An O atom (bonded to 3 Ga; 3.20 Å from the defect) at an O vacancy holding one H (charge -1; as H on metal; the missing O was bonded to 2 Ga and 2 Zn; nearest metals Zn at 1.6 Å, Ga at 1.8 Å, Ga at 2.1 Å, Zn at 2.2 Å and Ga at 3.2 Å) in amorphous Ga-Zn-O with Ga:Zn = 5:1 was studied in r²SCAN (remark: such values missed their lab check; a learned potential made the glass; metals trap two of the electrons), where its NQCC C_Q for ¹⁷O equals 5.66 MHz and its quadrupolar asymmetry equals 0.12.

An O atom (bonded to 2 In, 1 Ga and 1 Zn; 3.00 Å from the defect) at an O vacancy holding one H (charge +1; as H on metal; the missing O was bonded to 1 In, 2 Ga and 1 Zn; nearest metals Ga at 1.8 Å, In at 2.3 Å, Ga at 2.8 Å, Zn at 2.9 Å and Zn at 3.2 Å) in amorphous multicomponent oxide with In, Ga and Zn cations in a mole ratio of 1:4:1 was studied in HSE06 on r²SCAN geometries (remark: such values missed their lab check; a learned potential made the glass), where its NQCC C_Q for ¹⁷O equals 1.40 MHz.

Within LAK on r²SCAN geometries, an O atom (of a hydroxyl; neighbours In at 2.16 Å (which has 6 O), In at 2.30 Å (5 O), In at 2.37 Å (6 O); H at 0.979 Å; 0.98 Å from the defect) at interstitial H (charge +1; as a hydroxyl; nearest metals In at 2.5 Å, In at 2.5 Å, In at 2.6 Å, In at 3.1 Å and Ga at 3.3 Å) in amorphous multicomponent oxide with In, Ga and Zn cations in a mole ratio of 3:2:1 (remark: such values missed their lab check; a learned potential made the glass) is found to have a NQCC C_Q for ¹⁷O of -5.49 MHz and a quadrupolar asymmetry of 0.28.

An O atom (bonded to 3 In and 1 Zn at 1.89 to 2.33 Å) in amorphous In-Zn-O with In:Zn = 2:1 (defect-free quenched configuration #3) was studied in r²SCAN with semicore states (remark: such values missed their lab check; a learned potential made the glass), where its NQCC C_Q for ¹⁷O equals 1.46 MHz.

Within r²SCAN, an O atom (bonded to 3 Zn; to 1 In and 3 Zn without the defect; 2.66 Å from the defect) at an O vacancy holding two H (charge 0; as two H on metals; the missing O was bonded to 3 In and 1 Zn; nearest metals In at 2.0 Å, Zn at 2.3 Å, In at 2.5 Å, In at 2.5 Å and Zn at 2.6 Å) in amorphous multicomponent oxide with In, Ga and Zn cations in a mole ratio of 2:1:3 (remark: such values missed their lab check; a learned potential made the glass) is found to have a NQCC C_Q for ¹⁷O of 3.92 MHz and a quadrupolar asymmetry of 0.64.

An O atom (bonded to 1 Ga and 3 Zn; 3.62 Å from the defect) at an O vacancy holding one H (charge +1; as H on metal; the missing O was bonded to 2 Ga and 1 Zn; nearest metals Zn at 1.9 Å, Ga at 2.0 Å, Ga at 3.1 Å, Zn at 3.3 Å and Zn at 3.5 Å) in amorphous Ga-Zn-O with Ga:Zn = 1:1 was studied in HSE06 on r²SCAN geometries (remark: such values missed their lab check; a learned potential made the glass), where its NQCC C_Q for ¹⁷O equals 4.66 MHz.

Within LAK on r²SCAN geometries, an O atom (bonded to 3 Ga; 2.81 Å from the defect) at an O vacancy with one H 3.0 Å away (charge -1; as H on metal; the missing O was bonded to 3 Ga; the metals nearest to the vacant site are Ga at 1.0 Å, Ga at 1.8 Å, Ga at 2.5 Å, Ga at 3.0 Å and Ga at 3.2 Å) in amorphous Ga2O3 (a-Ga2O3) (remark: such values missed their lab check; a learned potential made the glass; metals trap two of the electrons; includes a lasting rearrangement of the glass) is found to have a NQCC C_Q for ¹⁷O of 6.69 MHz.

An O atom (bonded to 2 Ga and 1 Zn; 4.00 Å from the defect) at interstitial H (charge +1; as a hydroxyl; nearest metals Ga at 2.3 Å, Ga at 2.4 Å, Zn at 2.5 Å, Zn at 2.9 Å and Ga at 3.1 Å) in amorphous multicomponent oxide with In, Ga and Zn cations in a mole ratio of 1:3:2 was studied in LAK on r²SCAN geometries (remark: such values missed their lab check; a learned potential made the glass; includes a lasting rearrangement of the glass), where its NQCC C_Q for ¹⁷O equals 5.09 MHz.

An O atom (bonded to 2 In and 1 Ga; 3.24 Å from the defect) at an O vacancy with one H 2.9 Å away (charge -1; as H on metal; the missing O was bonded to 2 In, 1 Ga and 1 Zn; the metals nearest to the vacant site are In at 1.4 Å, Ga at 1.7 Å, In at 2.5 Å, Zn at 2.5 Å and In at 3.6 Å) in amorphous multicomponent oxide with In, Ga and Zn cations in a mole ratio of 3:1:1 was studied in HSE06 on r²SCAN geometries (remark: such values missed their lab check; a learned potential made the glass; metals trap two of the electrons, and in HSE06 such forms are almost never as stable as charge +1), where its NQCC C_Q for ¹⁷O equals 5.13 MHz.

An O atom (bonded to 4 Zn at 1.91 to 2.08 Å) in amorphous Ga-Zn-O with Ga:Zn = 1:5 (defect-free quenched configuration #5) was studied in r²SCAN with semicore states (remark: such values missed their lab check; a learned potential made the glass), where its NQCC C_Q for ¹⁷O equals -2.22 MHz.

Within LAK on r²SCAN geometries, an O atom (bonded to 3 In and 1 Zn at 2.04 to 2.28 Å) in amorphous In-Zn-O with In:Zn = 5:1 (defect-free quenched configuration #7) (remark: such values missed their lab check; a learned potential made the glass; the sign means little, as η is near 1) is found to have a NQCC C_Q for ¹⁷O of -3.14 MHz.

Within LAK on r²SCAN geometries, an O atom (bonded to 1 In and 3 Zn; 2.95 Å from the defect) at two interstitial H from a split H2 (charge 0; as one H on metal and a hydroxyl; the metals nearest to either H are Zn at 1.6 Å, Zn at 1.7 Å, Zn at 2.5 Å, Zn at 2.5 Å and In at 2.7 Å) in amorphous In-Zn-O with In:Zn = 1:3 (remark: such values missed their lab check; a learned potential made the glass; includes a lasting rearrangement of the glass) is found to have a NQCC C_Q for ¹⁷O of 2.65 MHz.

An O atom (bonded to 2 In and 2 Zn; 3.32 Å from the defect) at interstitial H (charge -1; as H on metal; nearest metals Zn at 1.6 Å, Zn at 1.9 Å, In at 2.2 Å, Zn at 3.0 Å and In at 3.4 Å) in amorphous In-Zn oxide (In:Zn = 1:2) was studied in HSE06 on r²SCAN geometries (remark: such values missed their lab check; a learned potential made the glass; usually not the lowest form at this charge), where its NQCC C_Q for ¹⁷O equals -2.03 MHz.

An O atom (neighbours Ga at 1.86 Å (which has 4 O), Ga at 1.90 Å (3 O), Zn at 1.99 Å (4 O); 3.15 Å from the defect) at an O vacancy with one H 2.6 Å away (charge -1; as H on metal; the missing O was bonded to 1 In, 1 Ga and 2 Zn; the metals nearest to the vacant site are Ga at 1.6 Å, In at 1.7 Å, Zn at 2.2 Å, Zn at 2.3 Å and Zn at 3.6 Å) in amorphous multicomponent oxide with In, Ga and Zn cations in a mole ratio of 2:1:1 was studied in HSE06 on r²SCAN geometries (remark: such values missed their lab check; a learned potential made the glass; metals trap two of the electrons, and in HSE06 such forms are almost never as stable as charge +1), where its NQCC C_Q for ¹⁷O equals 5.15 MHz and its quadrupolar asymmetry equals 0.31.

Within LAK on r²SCAN geometries, an O atom (bonded to 3 In and 2 Ga; 3.26 Å from the defect) at an O vacancy holding one H (charge -1; as H on metal; the missing O was bonded to 2 In and 2 Ga; nearest metals In at 1.9 Å, Ga at 1.9 Å, Ga at 2.1 Å, In at 2.6 Å and Ga at 3.5 Å) in amorphous In-Ga-O with In:Ga = 2:1 (remark: such values missed their lab check; a learned potential made the glass; metals trap two of the electrons, and in HSE06 such forms are almost never as stable as charge +1) is found to have a NQCC C_Q for ¹⁷O of 1.95 MHz.

Within r²SCAN, an O atom (of a hydroxyl; neighbours Ga at 1.92 Å (which has 4 O), Zn at 2.21 Å (3 O), In at 2.23 Å (6 O); H at 1.007 Å; 1.01 Å from the defect) at interstitial H (charge -1; as a hydroxyl; nearest metals Ga at 2.3 Å, Zn at 2.6 Å, In at 2.7 Å, Ga at 2.8 Å and In at 2.8 Å) in amorphous multicomponent oxide with In, Ga and Zn cations in a mole ratio of 3:1:2 (remark: such values missed their lab check; a learned potential made the glass; it may ionize in a larger cell; metals trap two of the electrons, and in HSE06 such forms are almost never as stable as charge +1; the sign means little, as η is near 1) is found to have a NQCC C_Q for ¹⁷O of 3.81 MHz and a quadrupolar asymmetry of 0.95.

An O atom (bonded to 3 In and 1 Zn; 2.67 Å from the defect) at an O vacancy (charge 0; the missing O was bonded to 2 In, 1 Ga and 1 Zn; nearest metals Zn at 1.6 Å, Ga at 1.7 Å, In at 2.4 Å, In at 2.6 Å and In at 3.5 Å) in amorphous multicomponent oxide with In, Ga and Zn cations in a mole ratio of 2:3:1 was studied in LAK on r²SCAN geometries (remark: such values missed their lab check; a learned potential made the glass), where its NQCC C_Q for ¹⁷O equals 2.82 MHz.

Within HSE06 on r²SCAN geometries, an O atom (bonded to 1 In and 2 Ga; 2.99 Å from the defect) at interstitial H (charge -1; as H on metal; nearest metals Ga at 1.5 Å, Ga at 2.6 Å, Ga at 2.9 Å, In at 2.9 Å and Ga at 3.0 Å) in amorphous In-Ga-O with In:Ga = 1:1 (remark: such values missed their lab check; a learned potential made the glass; usually not the lowest form at this charge; includes a lasting rearrangement of the glass) is found to have a NQCC C_Q for ¹⁷O of 5.58 MHz.

An O atom (bonded to 2 In and 1 Ga; 2.75 Å from the defect) at interstitial H (charge -1; as H on metal; nearest metals In at 1.7 Å, Zn at 2.2 Å, Ga at 3.0 Å, In at 3.1 Å and In at 3.5 Å) in amorphous multicomponent oxide with In, Ga and Zn cations in a mole ratio of 10:1:1 was studied in LAK on r²SCAN geometries (remark: such values missed their lab check; a learned potential made the glass; usually not the lowest form at this charge; includes a lasting rearrangement of the glass), where its NQCC C_Q for ¹⁷O equals 4.63 MHz.

An O atom (bonded to 1 Ga and 2 Zn; 3.14 Å from the defect) at an O vacancy with one H 2.2 Å away (charge -1; as H on metal; the missing O was bonded to 1 Ga and 2 Zn; the metals nearest to the vacant site are Zn at 1.6 Å, Ga at 1.7 Å, Zn at 1.7 Å, Zn at 2.7 Å and Zn at 3.3 Å) in amorphous InGaZnO4 (a-InGaZnO4) was studied in HSE06 on r²SCAN geometries (remark: such values missed their lab check; a learned potential made the glass; it may ionize in a larger cell; metals trap two of the electrons, and in HSE06 such forms are almost never as stable as charge +1), where its NQCC C_Q for ¹⁷O equals 4.22 MHz.

Within LAK on r²SCAN geometries, an O atom (bonded to 2 In and 2 Zn; 2.74 Å from the defect) at an O vacancy with one H 2.2 Å away (charge -1; as H on metal; the missing O was bonded to 2 In and 1 Zn; the metals nearest to the vacant site are In at 1.6 Å, In at 1.8 Å, Zn at 2.3 Å, In at 3.2 Å and In at 3.3 Å) in amorphous In-Zn oxide (In:Zn = 1:1) (remark: such values missed their lab check; a learned potential made the glass; the structure isn't a minimum in HSE06; it may ionize in a larger cell; metals trap two of the electrons, and in HSE06 such forms are almost never as stable as charge +1) is found to have a NQCC C_Q for ¹⁷O of 1.38 MHz.

Within r²SCAN with semicore states, an O atom (bonded to 3 In and 1 Ga at 1.89 to 2.33 Å) in amorphous In-Ga-O with In:Ga = 3:1 (defect-free quenched configuration #7) (remark: such values missed their lab check; a learned potential made the glass) is found to have a NQCC C_Q for ¹⁷O of -3.23 MHz.

Within HSE06 on r²SCAN geometries, an O atom (bonded to 1 Ga and 3 Zn; 3.19 Å from the defect) at interstitial H (charge -1; as H on metal; nearest metals In at 2.0 Å, In at 2.0 Å, Zn at 2.6 Å, Zn at 3.0 Å and Ga at 3.2 Å) in amorphous multicomponent oxide with In, Ga and Zn cations in a mole ratio of 5:1:3 (remark: such values missed their lab check; a learned potential made the glass; usually not the lowest form at this charge) is found to have a NQCC C_Q for ¹⁷O of 3.21 MHz.

An O atom (bonded to 1 In and 3 Zn; 3.19 Å from the defect) at an O vacancy (charge 0; the missing O was bonded to 1 In and 3 Zn; nearest metals Zn at 1.5 Å, Zn at 2.0 Å, Zn at 2.4 Å, In at 2.5 Å and Zn at 3.1 Å) in amorphous In-Zn-O with In:Zn = 1:5 was studied in LAK on r²SCAN geometries (remark: such values missed their lab check; a learned potential made the glass), where its NQCC C_Q for ¹⁷O equals 1.47 MHz.